Simulation summary

With r2SCAN, we obtain for CsYbBr3 in Pm-3m (remark: doubtful: two programs disagree under PBEsol) a cell volume per atom of 36.0 Å³ per atom.

Calculations on LaBiO4 in C2/c, No. 15 (+0.5% uniaxial deformation along [010]) with MACE-MPA-0 (machine-learned potential) yield a cell volume per atom of 15.3 Å³ per atom.

With LDA, we obtain for Co4PdNi in P-6m2, No. 187 (remark: doubtful: it includes the strain energy of another functional's geometry) a formation enthalpy of 0.10 eV per atom.

Calculations on Ba4PtNi in C2/m (on the lattice of Ba4PtPd) with r2SCAN yield an average nearest-neighbour interatomic distance of 3.123 Å and an average nearest-neighbor distance at the 6-coordinate Ni site of 3.123 Å.

With PBEsol, we obtain for InSbTe2 in C2/m, No. 12 (at 4 GPa) a theoretical energy band gap of 0.00 eV.

With r2SCAN, we obtain for Pd8Sn3 in C2/m, No. 12 (+3% uniaxial deformation along [100]) a cell volume per atom of 16.3 Å³ per atom.

With r2SCAN+D3(BJ), we obtain for MgV2O2F8 in C2/m (+2% biaxial strain in the (001) plane, other dimensions held) an E(ε) − E(0) of 1.947 meV atom⁻¹ and an average in-plane normal stress (+ tensile, − compressive) of 1.792 GPa.

With LDA, we obtain for Sn5Ge3O8 in P4mm, No. 99 (P4mm-ordered, unlike-pair fraction 50%) (remark: doubtful: it includes the strain energy of another functional's geometry) a formation enthalpy of -1.45 eV per atom.

Calculations on Sc3GaAl4N8 in Cm, No. 8 with r2SCAN+rVV10 (remark: doubtful) yield a hole eff. mass (directional harmonic avg.) of 3.705 m_0.

Calculations on Co4CuSe8 in F-43m (-0.5% biaxial strain in the (111) plane) with PBEsol+DMFT yield a maximum PM-phase persistent d-shell moment of 0.098 Bohr magnetons, a largest instantaneous d-shell magnetic moment of 1.356 Bohr magnetons and a QP mass enhancement of 1.155.

Calculations on Ba3CaO4 in Cmmm, No. 65 with PBEsol yield a cell volume per atom of 18.9 Å³ per atom.

Calculations on Nb2WRe5 in Imm2, No. 44 with SCAN+rVV10 yield a theoretical energy band gap of 0.00 eV.

Calculations on trirutile-type MgTa2O6 (-3% uniaxial deformation along [110]) with PBEsol yield a hole eff. mass (directional harmonic avg.) of 1.837 m_0, an E(ε) − E(0) of 12.05 meV atom⁻¹ and an axial stress under uniaxial loading (tensile positive) of -11.51 GPa.

Calculations on CuAuSn8 in C222, No. 21 (+1.6% biaxial strain in (010), no Poisson relaxation) with r2SCAN yield an E(ε) − E(0) of 4.933 meV atom⁻¹ and an average in-plane normal stress (+ tensile, − compressive) of 1.952 GPa.

With PBEsol, we obtain for ThFe2Si2 in I4/mmm, No. 139 a formation enthalpy of -0.78 eV per atom.

With MACE-MPA-0 (machine-learned potential), we obtain for La2Mg5Zn3 in C2 a cell volume per atom of 24.7 Å³ per atom.

Calculations on HgGaAlSe3Te in P1, No. 1 with HSE06 yield a θD from elastic constants of 205.5 K.

Calculations on AlB4NP4 in R3m, No. 160 (at 20 GPa) with LDA yield a cell volume per atom of 10.1 Å³ per atom.

Calculations on MgIrF6 in R-3, No. 148 with PBEsol+SOC yield a net spin moment of 0.04 Bohr magnetons per atom.

With HSE06, we obtain for CsRbPdSe2 in C2/m, No. 12 (C2/m-ordered, unlike-pair fraction 36%) a theoretical energy band gap of 1.88 eV.

Calculations on Mg4Pt2GaGe in P-6m2, No. 187 with mBEEF yield a cell volume per atom of 17.4 Å³ per atom.

With optB88-vdW, we obtain for a sheet of PtO2 (on the lattice of SnO2) a theoretical lowest direct bandgap of 1.927 eV.

Calculations on RhPdIn2 in P4/mmm, No. 123 (starting from P4/mmm structure 1) with r2SCAN-L yield a cell volume per atom of 17.3 Å³ per atom.

Calculations on SrZrSeO6 in P312, No. 149 with PET-OMat-S (machine-learned potential) (remark: without LO-TO splitting) yield a highest-frequency Γ mode without LO–TO splitting of 656 cm-1.